DFT results

| Crystal | Symmetry | Functional | Remark | Energy of mixing ΔE_mix (reference states: YSc₃Sb₄ and YSc₃As₄, both in space group Cmmm) [meV/atom] |
|---|---|---|---|---|
| Y₂Sc₆SbAs₇ | Imm2 | TM | doubtful: it includes the strain energy of another functional's geometry | 21.03 |
| Y2Sc6Sb3As5 | Imm2 | WC | doubtful: it includes the strain energy of another functional's geometry | 57.53 |